HSE06 on r²SCAN geometries run on amorphous phase of In-Ga-Zn-O with 10:1:1 cation stoichiometry, O atom (bonded to 4 In at 2.17 to 2.30 Å), defect-free, quenched sample 2 (remark: such values missed their lab check; a learned potential made the glass) finished: quadrupole coupling C_Q of ¹⁷O = 3.43 MHz
DFT-HSE06 run on cubic yttria [Ia-3], As(O), with the pure elements as reservoirs (remark: an unsure finite-size correction; not checked against measurements) finished: formation energy with Fermi level at valence band top (charge +5) = -3.90 eV
rev-vdW-DF2//r²SCAN+rVV10 run on amorphous Al2O3 with 7.2 OH per nm², reaction Mo(CO)6 → Mo(CO)5* + CO at a full inhibitor layer of benzotriazole (bound by benzotriazole + OH* → C6H4N3* + H2O; 3.6 per nm²), 1.11 nm² cell (remark: not checked against measurements; from a constrained structure, not a true saddle; one patch of a glass that a learned potential made; the slab has a lower form) finished: transition-state energy (relative to the separated reactants) = 5.55 eV, activation barrier (from the adsorbed state) = 6.03 eV
DFT-r2SCAN run on TiN (titanium nitride) [Fm-3m], aluminum diffusing by the vacancy mechanism, on Ti's site, paired with a vacancy of Ti (remark: not checked against measurements; activation energies built on it missed their lab check) finished: migration barrier (in all three dimensions) = 3.81 eV, top of the highest hop in which the guest moves (above the lowest guest-vacancy pair) = 2.44 eV
ωB97M-V//ωB97X-D3(BJ) run on gas-phase ion-pair dissociation e⁻ + ClOF → ClO⁺ + F⁻ + e⁻ (remark: not checked against measurements) finished: thermochemical threshold energy at 0 K = 9.01 eV
LDA on r²SCAN+rVV10 geometries run on a free-standing (001) film of 2 cation layers cut from monoclinic (P21/c) ZrO2, with 2 H2O taken up on each face per 27 Å² cell (remark: not checked against measurements) finished: energy relative to the bulk monoclinic (P21/c) phase and free H2O at 0 K = -323.1 meV per cation
B2GP-PLYP-D3(BJ)//ωB97X-D3(BJ) run on gaseous MoCp2Me, name: bis(cyclopentadienyl)(methyl)molybdenum (remark: not checked against measurements) finished: vertical ionization energy = 5.95 eV, vertical electron affinity = 0.62 eV, adiabatic electron affinity = 0.88 eV, anion vertical detachment energy = 0.99 eV
PBE0-D3(BJ) on r²SCAN+rVV10 geometries run on hydrogenated amorphous silicon carbon nitride (SiCN:H) with 39 at.% H (model composition Si₃₆N₂₂C₂₈H₅₄), reaction Si-CH3 + HF → Si-F + CH4 of one molecule with one Si-CH3 bond, at one 1.86 Å bond picked as typical, with the attacked Si bonded to 3 N and 1 C, and the leaving C to 3 H and 1 Si at angles of 109°, 112° and 113° to the bond (remark: the same calculation in r2SCAN+rVV10 missed its lab check on reaction energies; the glass is a bond-switching model) finished: reaction energy (from the free gas and the empty glass, with the by-product removed to the gas, negative if favourable) = -1.51 eV
r²SCAN-D4/SMD//B3LYP-D4 run on aqueous reaction of water with the SnO₂ model cluster Sn(OH)₃-OSn(OH)₃ that breaks the Sn–O bond, no further explicit waters, etchant at 1 mol/L, hydrolysis (remark: this method missed its lab check; the metal has fewer neighbors than in many solids, so may react far more easily than its film; the metal may hold too few waters; ωB97M-V's barriers on metals are below measured ones; forms with a further bridge, which can be much lower, were left out) finished: Gibbs energy barrier at 25 °C (largest rise from the reactants or any minimum reached first) = 37.2 kJ/mol, log10 of the Eyring rate per bond in s⁻¹ (25 °C, in pure water) = 6.3
r²SCAN+rVV10 run on IrAl/Hf₀.₅Zr₀.₅O₂/IrAl capacitor (polar Pca2_1 (001) film, (110) electrodes, short-circuited), 8 cation planes thick, ordered alloy, CsCl-type IrAl strained to fit the film, abrupt single-domain model, polarization counted from cubic fluorite, at the interface that the polarization points away from (remark: not checked against measurements) finished: areal density of contacts from the film's O to the electrode's Al = 7.6 per nm², shortest length of contacts from the film's O to the electrode's Al = 1.75 Å, mean length of contacts from the film's O to the electrode's Al = 1.80 Å, areal density of contacts from the film's O to the electrode's Ir = 6.3 per nm², shortest length of contacts from the film's O to the electrode's Ir = 2.15 Å, mean length of contacts from the film's O to the electrode's Ir = 2.18 Å
B2GP-PLYP-D3(BJ)//ωB97X-D3(BJ) run on gaseous PH2(NMe2), name: (dimethylamino)phosphine (remark: not checked against measurements) finished: vertical ionization energy = 8.73 eV, adiabatic ionization energy = 7.75 eV
scalar-relativistic LDA run on pair of neutral F and Ne atoms in vacuum, lowest electronic state found, relative to the separate atoms (remark: not checked against measurements) finished: interaction energy (1.3 Å apart) = 4.783 eV, interaction energy (1.4 Å apart) = 2.665 eV, interaction energy (1.5 Å apart) = 1.404 eV, interaction energy (1.6 Å apart) = 0.673 eV, interaction energy (1.8 Å apart) = 0.045 eV, interaction energy (2 Å apart) = -0.106 eV
PBE0-D3(BJ)/SMD//B3LYP-D4 with 12 explicit outer waters run on acid dissociation [Si(OH)₄] ⇌ [SiO(OH)₃]⁻ + H⁺ in water (remark: the same calculation in ωB97M-V/SMD missed its lab check; the method's mean absolute error on like measurements is 2.2 log units) finished: pKa at 25 °C = 7.7
r²SCAN + defect scattering theory run on Al₃Zr (zirconium trialuminide) [I4/mmm], Oᵢ, D023 structure (remark: not checked against measurements) finished: residual resistivity in the dilute limit (averaged over directions) = 36.9 μΩ cm per at.%, residual resistivity in the dilute limit (along a) = 29.2 μΩ cm per at.%, residual resistivity in the dilute limit (along c) = 52.4 μΩ cm per at.%
PBEsol ΔSCF on r²SCAN+rVV10 geometries run on dried amorphous SiO₂ substrate with exposed, strained silicon sites and 1.4 × 10¹⁴ free OH groups per cm², Cl atom (in AlCl2; bonded to Al; accepting an H bond from O) of reacted AlCl3 (split into AlCl2 (on O) and Cl (on Si)), coverage 0.69 per nm² (remark: its lab check passed, but had no case like this; one small patch, and a learned potential made the glass; the surface is metastable, as it has a lower form; other products may be lower) finished: core-level Cl 2p3/2 binding energy (from the vacuum level of the adsorbate-free surface, calibrated to one measured line) = 205.14 eV
scalar-relativistic LDA run on an isolated pair of neutral Kr and Ag atoms, lowest electronic state found, relative to the separate atoms (remark: not checked against measurements) finished: interaction energy (1.3 Å apart) = 50.56 eV, interaction energy (1.4 Å apart) = 33.12 eV, interaction energy (1.5 Å apart) = 21.69 eV, interaction energy (1.6 Å apart) = 14.13 eV, interaction energy (1.8 Å apart) = 5.865 eV, interaction energy (2 Å apart) = 2.323 eV